* Al6As5P [P31m]: HSE (remark: doubtful: it includes the strain energy of another functional's geometry) ΔH_mix relative to AlP (P63mc) and AlAs (P63mc) 2.053 meV per atom
* Al₃As₂P [Cmc2₁, #36]: HSE (remark: doubtful: it includes the strain energy of another functional's geometry) ΔH_mix relative to AlP (P63mc) and AlAs (P63mc) 2.273 meV per atom